Calculated properties

| formula | space group | functional | remark | result |
|---|---|---|---|---|
| ZnMg$_2$As$_2$ | P3m1 | ensemble Monte Carlo (on r²SCAN's valleys corrected by HSE06) | with couplings borrowed from higher states | relative decrease in electron velocity between the peak-velocity field and twice that field at 600 K 20 %; peak drift velocity v$_p$ of electrons at 600 K 0.662 10⁷ cm/s; electric field to reach 90% of the maximum electron drift velocity at 600 K 75 kV/cm; longitudinal electron mobility (∥ E, Monte Carlo, 600 K) 100 cm²/(V s); field strength at which the electron velocity peaks at 600 K 110 kV/cm; ensemble-averaged electron energy at a field of 100 kV/cm and a lattice temperature of 600 K 0.230 eV |
| cubic aluminum monophosphide | - | ensemble Monte Carlo (on r²SCAN's valleys corrected by HSE06) | - | relative decrease in electron velocity between the peak-velocity field and twice that field at 600 K 15 %; peak drift velocity v$_p$ of electrons at 600 K 1.099 10⁷ cm/s; electric field to reach 90% of the maximum electron drift velocity at 600 K 120 kV/cm; longitudinal electron mobility (∥ E, Monte Carlo, 600 K) 140 cm²/(V s); ensemble-averaged electron energy at a field of 100 kV/cm and a lattice temperature of 600 K 0.151 eV; mean electron velocity over the first 50 nm of travel (E = 100 kV/cm, T = 600 K) 0.91 10⁷ cm/s |